Task: estimate the SevenNet-l3i5+D3(BJ) (machine-learned potential) result for triclinic PtHf3Se8 (P1, no. 1).
Answer: volume per atom 23 Å³ per atom

Q: What does vdW-DF2 give for tetragonal Ni2ZrMg (P42/mmc, no. 131) (remark: doubtful: it includes the strain energy of another functional's geometry)?
A: The ΔH_f is -0.3 eV/atom.

Q: What does GGA-PBEsol give for orthorhombic NiPtCo2 (Amm2, no. 38)?
A: The unit cell dimension a is 4.097 angstrom, the cell length b is 5.146 angstrom, the c is 8.857 angstrom, the ρ is 13.22 g/cm^3, the average nearest-neighbor distance is 2.484 angstrom and the shortest center-to-vertex distance in the Ni coordination polyhedron is 2.481 angstrom.

Q: What does r²SCAN give for orthorhombic ordered Mg0.2Hg0.8S0.4Se0.6 (Imm2, no. 44)?
A: The ρ is 6.804 g/cm^3, the average nearest-neighbor distance is 2.595 angstrom, the unit cell dimension a is 4.287 angstrom, the cell length b is 4.288 angstrom, the c is 29.95 angstrom and the avg. NN distance at the Mg site (4 neighbors) is 2.570 angstrom.

Task: estimate the r²SCAN result for orthorhombic AgCNSe (Pnnm, no. 58) (fixed AgCNS cell).
Answer: reciprocal of the direction-averaged inverse hole effective mass 0.700 m_0 and median photon energy of the optical transitions 6.154 eV

Q: What does r²SCAN give for tetragonal V2P (divanadium phosphide) (I4/mcm, no. 140)?
A: The volume per atom is 12 Å³ per atom.

Q: What does GGA-PBEsol give for rhombohedral AgW6Se8 (R-3, no. 148)?
A: The B_0 is 75 GPa.

Q: What does evGW0@r2SCAN give for monoclinic Bi2Ba2O7 (C2/m, no. 12) ((010) plane strained biaxially by -1.2%)?
A: The computed direct band gap is 3.471 eV.